Task: estimate the r²SCAN result for Ag3PO4 (silver(I) phosphate) (P-43n, #218).
Answer: highest NQR line (O) 1.50 MHz

Task: estimate the r²SCAN result for Ba2CaCrO6 (Fm-3m, #225).
Answer: highest NQR line (O) 0.468 MHz

Q: What does r²SCAN give for Cs2LiAlH6 (P-3m1, #164)?
A: The highest NQR line (H) is 0.028 MHz.

Task: estimate the r²SCAN result for Ba2ScAsO6 (Fm-3m, #225).
Answer: highest NQR line (O) 2.07 MHz

Q: What does r²SCAN give for RaPa2N4 (Fd-3m, #227)?
A: The highest NQR line (N) is 0.112 MHz.

Task: estimate the r²SCAN+U+rVV10 result for LiFeI4 (P-42c, #112).
Answer: highest NQR line (I) 157 MHz

Q: What does r²SCAN+U give for A-site-ordered perovskite NaCu3Ru4O12?
A: The highest NQR line (O) is 1.57 MHz.

Task: estimate the r²SCAN+U result for K2FePuO6 (Fm-3m, #225).
Answer: highest NQR line (O) 1.49 MHz